Simulation summary

compound & symmetry & theory & volume per atom [Å3/atom] \\
\hline
tetragonal ordered NaIn$_{0.5}$Al$_{0.5}$Se$_{2}$ & I$\bar{4}$ & AM05 & 28.6 \\